Calculated properties

[r2SCAN+rVV10] bare Ti(0001) slab, O atom (in O2Ru; bonded to Ru, and to 3 Ti of the surface; one of 2 alike) of reacted RuO4 (split into ORu (on Ti) and 3 × O (on Ti)), surface coverage 0.84 nm⁻² (remark: other products may be lower): bond length O-Ru = 2.15 Å, shortest bond length O-Ti (to the surface) = 1.97 Å, longest bond length O-Ti (to the surface) = 2.05 Å, height above the adsorbate-free surface's top heavy atom = 1.2 Å